Simulation summary

According to r2SCAN, Ti6CON (P42nm) has a compression modulus of 202 GPa.

At the r2SCAN level, As2 Be1 Ge1 (No. 122) shows a compression modulus of 77 GPa.